K2NiS2 (Immm); r²SCAN+SOC; valence-band spin splitting Δ_v: 0.00 meV; spin-splitting coefficient α_VB: 0.00 eV Å; conduction-band spin splitting: 0.00 meV; linear spin-splitting coefficient of the conduction band: 0.00 eV Å
ZnRbBr3 (No. 36); r²SCAN+SOC; valence-band spin splitting Δ_v: 0.00 meV; conduction-band spin splitting: 0.00 meV